Computed values

At the r2SCAN+rVV10 level, the etch step (*O)Si(OH)3 + H2O(g) + H2O(g) → *OH + H2O(g) + Si(OH)4(g) (H2O breaking the last Si-O back bond, with a second H2O as the proton's relay; once the site has reacted with 2 H2O) on α-quartz SiO$_{2}$(10$\bar{1}$0) with 7.6 vicinal silanols per 100 Å² (supercell cross-section 1.31 nm²) shows a HOMO level of the slab before the etch step (E$_{vac}$ = 0) of -8.03 eV and an energy of the lowest unoccupied state of the initial slab, referenced to vacuum of -1.66 eV.
According to r2SCAN+rVV10, the etch step (*Ge)(*Si)GeF2 + HF(g) + H2O(g) → (*Ge)GeF3 + *SiH + H2O(g) (HF breaking the Ge-Si back bond, with H2O as the proton's relay; once the site has reacted with 1 HF) on Si0.5Ge0.5(100)-(2×1), with one H on each dimer atom (at the Ge that starts bonded to F at 1.75, F at 1.77, Si at 2.39 and Ge at 2.43 Å, whose 2.39 Å bond breaks, 1.22 nm² cell) (remark: its k-points omit Γ, so the gap may be too wide; one random arrangement of the alloy) has a HOMO level of the slab before the etch step (E$_{vac}$ = 0) of -5.43 eV, an energy of the lowest unoccupied state of the initial slab, referenced to vacuum of -3.69 eV and a slab HOMO energy vs. vacuum after reaction, with any gas-phase product removed of -5.68 eV.